DFT results

crystal  symmetry  functional  result
Ba$_{2}$SeO$_{5}$  No. 107  r²SCAN  mean on site force constant (Ba) 95 N/m; mean on site force constant (Se) 742 N/m; mean on site force constant (O) 205 N/m
CrSiAsO  No. 26  r²SCAN  mean on site force constant (Cr) 176 N/m; mean on site force constant (Si) 275 N/m; mean on site force constant (As) 162 N/m; mean on site force constant (O) 263 N/m
Cu$_{3}$TaTe$_{3}$S  No. 160  r2SCAN+rVV10  mean on site force constant (Cu) 78 N/m; mean on site force constant (Ta) 326 N/m; mean on site force constant (Te) 144 N/m; mean on site force constant (S) 160 N/m
LaAgSnSe$_{3}$  No. 11  r2SCAN+rVV10  mean on site force constant (Ag) 54 N/m; mean on site force constant (La) 97 N/m; mean on site force constant (Sn) 55 N/m; mean on site force constant (Se) 74 N/m
Sm(SO4)(OH)  P21/c  r²SCAN  mean on site force constant (Sm) 208 N/m; mean on site force constant (H) 278 N/m; mean on site force constant (S) 1259 N/m; mean on site force constant (O) 374 N/m
Ta$_{5}$Sb$_{4}$  No. 87  r²SCAN  mean on site force constant (Ta) 206 N/m; mean on site force constant (Sb) 181 N/m
SrMoO$_{3}$  No. 11  r2SCAN+U  mean on site force constant (Sr) 94 N/m; mean on site force constant (Mo) 439 N/m; mean on site force constant (O) 179 N/m
Cs$_{2}$NiFe(CN)$_{6}$  No. 225  r²SCAN  mean on site force constant (Cs) 17 N/m; mean on site force constant (Ni) 176 N/m; mean on site force constant (Fe) 589 N/m; mean on site force constant (C) 712 N/m; mean on site force constant (N) 648 N/m